crystal; case; method; remark; result
thermal ALD of MoSi2 on Si-terminated hexagonal MoSi2(10-11) from MoF6, then SiH3Cl; doses: 10 Pa for 2 s then 100 Pa for 10 s, with 5 s purges; a mean-field microkinetic model on optB88-vdW//rev-vdW-DF2 (worse than guessing on published processes); "this model missed its lab check; some by-products' volatility is assumed; saturation is unsure, as dense layers rebuild the surface; self-limited growth, off the film's composition; the amount may depend on the film's assumed reach"; "net growth per cycle (GPC) of Mo at 300 °C 3.2 atoms/nm²; net growth per cycle (GPC) of Si at 300 °C 1.9 atoms/nm²"
Mo-on-Mo(110) thermal ALD with H2 dosed after Mo((CH3)3CN)2(N(CH3)2)2; doses: 10 Pa for 2 s then 100 Pa for 10 s, with 5 s purges; a mean-field microkinetic model on r2SCAN+rVV10//rev-vdW-DF2 (worse than guessing on published processes); "this model missed its lab check; the model has no sink for the precursor's carbon, so any that stays limits growth; no growth of Mo, with solid MoC favoured; that may be false, as this functional puts deposition too far uphill"; "net growth per cycle (GPC) of Mo at 100 °C 0.00 atoms/nm²; net growth per cycle (GPC) of Mo at 200 °C 0.00 atoms/nm²; net growth per cycle (GPC) of Mo at 300 °C 0.00 atoms/nm²"
Mo(N(CH3)2)4/SiH4/H2 thermal ALD of Mo3Si on Si-terminated Mo3Si(110); doses: 10 Pa for 2 s then 100 Pa for 10 s then 100 Pa for 10 s, with 5 s purges; a mean-field microkinetic model on rev-vdW-DF2 (worse than guessing on published processes); "this model missed its lab check; growth from the precursor alone may be false; the model has no sink for the precursor's carbon, so any that stays limits growth; saturation is unsure, as dense layers rebuild the surface; self-limited growth, off the film's composition, with solid Si3N4 favoured; the precursor alone deposits more if its residues can form a compound"; "net growth per cycle (GPC) of Mo at 100 °C 0.60 atoms/nm²; net growth per cycle (GPC) of Si at 100 °C 1.2 atoms/nm²"